Simulation summary

C3H6N8 (space group P-1) by rVV10 (remark: doubtful: the cell isn't fully relaxed) => calculated minimum vertical band gap 3.821 eV